Simulation summary

Task: estimate the PBEsol ΔSCF on r2SCAN geometries result for F replacing O (F_O) in monoclinic HfO2 (P2_1/c) (charge +1, on the O site with 3 Hf at 2.04 to 2.14 Å, atom: Hf with 6 O at 2.04 to 2.22 Å and 1 F at 2.18 Å, 2.2 Å from the defect) (remark: such values missed their lab check, which had only other elements; the frozen core may make Hf's shifts 10 to 20% too large).
Answer: Hf 4f XPS chemical shift relative to the defect-free host 0.52 eV

Task: estimate the GGA-PBEsol result for rutile TiO2 ((100) film at -1% biaxial strain, space group Pnnm, the ideal rutile cell's axes) (remark: the same calculation in r2SCAN+rVV10 missed its lab check; its symmetry isn't settled; r2SCAN+rVV10 missed a lab check of how strain shifts anatase's soft mode; undoped rutile TiO2 comes out much too soft).
Answer: soft-mode frequency (E ∥ a) 93 cm^-1, b-axis soft-mode frequency 113 cm^-1, soft phonon frequency for polarization along c 99 cm^-1, fraction of the a-axis ionic permittivity due to the soft mode 0.99, soft-mode fraction of the ionic dielectric constant along b 0.98 and Δε_soft/ε_ion along c 1

Task: estimate the RPBE result for Heusler LiAg2In (remark: not checked against measurements).
Answer: electron-phonon coupling constant λ 0.474, λtr 0.463 and logarithmically averaged phonon energy ħω_log 6.61 meV

Task: estimate the r²SCAN result for substitutional F at the O site in low-density amorphous InGaZnO4 (ρ = 5.53 g/cm³) (oxygen position formerly bound to one zinc (1.96 Å) and two indium atoms (2.05, 2.07 Å)) (remark: a learned potential made the glass; not checked against measurements; one site in one model; the ion has left its site, so it's more like an interstitial near a neutral vacancy).
Answer: (+/−) charge transition level below the CBM -0.42 eV